a pair of neutral F and Tl atoms in vacuum (zero of energy at infinitely separated atoms, lowest electronic state obtained) was studied in scalar-relativistic ωB97M-V (remark: not checked against measurements), where its interaction energy ΔE_int at 0.25 Å equals 7060.0 eV, its interaction energy ΔE_int at 0.3 Å equals 4544.4 eV, its interaction energy ΔE_int at 0.35 Å equals 3062.3 eV, its interaction energy ΔE_int at 0.4 Å equals 2147.0 eV, its interaction energy ΔE_int at 0.45 Å equals 1546.2 eV and its interaction energy ΔE_int at 0.5 Å equals 1131.8 eV.

the Mn-doped Σ17(410)[001] symmetric tilt grain boundary in fcc Cu (one segregated atom for every 0.79 nm² of boundary) was studied in r2SCAN (remark: only its sign was checked against measurements), where its Rice-Wang ΔW_sep per solute, most favorable free-surface site on either side of the fracture (< 0 embrittling) equals 0.38 eV and its ΔW_sep (solute at its lowest-energy fracture-surface site) equals 0.08 J/m2.

Within rev-vdW-DF2, Mo(PF2)2(PF3)3* → Mo(PF2)2(PF3)2* + PF3* on Mo(110) (remark: this method puts whole depositions too far uphill; a bond is so stretched that an adsorbate may be little more than its pieces) is found to have a surface reaction energy ΔE, each adsorbate in its own cell of -0.56 eV.

Within harmonic transition-state theory on RPBE//rev-vdW-DF2, the reaction Rh(acac)(CO)2* → Rh(CO)2* + acac* on Rh(111) precovered with 1.3 acac per nm² (1.57 nm² cell, acac: acetylacetonate) (remark: may be too fast, as any rise to the separated fragments isn't counted) is found to have a log10 k_fwd (s⁻¹) at 200 °C of 5.3, a log10 k_fwd (s⁻¹) at 300 °C of 6.9, a log10 k_fwd (s⁻¹) at 400 °C of 8.0 and a log10 of the reactive uptake coefficient at 300 °C, excluding site blocking by the layer of -11.4.

Within RPBE//rev-vdW-DF2, scission of surface-bound CH2CH into surface-bound CH2 and CH on the Al termination of θ-CuAl2(001) is found to have an activation energy (E_a) relative to the adsorbed reactant state of 1.61 eV.

The etch step *AlF + HF(g) → *AlF-F + H (on 1 O) (HF splitting its H-F bond; once the site has reacted with 1 HF) on α-Al2O3 (0001), clean surface (cell area 1.37 nm²) was studied in transition-state theory on RPBE//r²SCAN+rVV10 (remark: not checked against measurements; a barrierless path may exist), where its common logarithm of the reaction frequency per free site in s⁻¹ at 250 °C, gas supplied at 1 Torr equals -1.1, its common logarithm of the reaction frequency per free site in s⁻¹ at 600 °C, gas supplied at 1 Torr equals 0.0, its log10 of the kinetic constant in s⁻¹ for the adsorbed molecule passing over the barrier at 25 °C equals 1.1, its log10 of the kinetic constant in s⁻¹ for the adsorbed molecule passing over the barrier at 250 °C equals 5.6 and its log10 of the kinetic constant in s⁻¹ for the adsorbed molecule passing over the barrier at 600 °C equals 8.0.

Within ωB97M-V/C-PCM//B3LYP-D4, aqueous Si–O scission in a SiF3-OSi(OH)3 cluster used to model SiO2 (H2O as the attacking species, H2PO4⁻ as the assisting anion) (3 added explicit waters, c(etchant) = 1 mol/L, along the associative path) (remark: this method missed its lab check) is found to have a ΔG of the reactant complex vs. separated reactants (25 °C) of -3.6 kJ mol⁻¹, a ΔG for forming the first intermediate, an adduct, from the separate reactants at 25 °C of -11.5 kJ mol⁻¹, a ΔG(separated reactants → adduct Int2) at 25 °C of -32.2 kJ mol⁻¹, a free energy of adduct intermediate IM3 with respect to the isolated reactants at 25 °C of 22.9 kJ mol⁻¹, a free energy of the Si–O bond-breaking transition state TS4 relative to the isolated reactants at 25 °C of 24.0 kJ mol⁻¹ and a ΔG of the product complex vs. separated reactants (25 °C) of 6.4 kJ mol⁻¹.

Within LDA on r²SCAN+rVV10 geometries, a T-phase (P42/nmc) ZrO2 (112) film with 5 layers of metal ions and vacuum on both sides (indexed with a = 3.6 Å, b = 3.6 Å, c = 5.2 Å, no adsorbates, symmetry imposed) (remark: not checked against measurements; keeps its phase only while its symmetry is held) is found to have a γ_surf (mean of both faces) of 1.86 J/m2, an energy with respect to the bulk monoclinic (P21/c) phase of 915.3 meV per cation and an absolute value of the vacuum-level discontinuity across the film of 0.00 eV.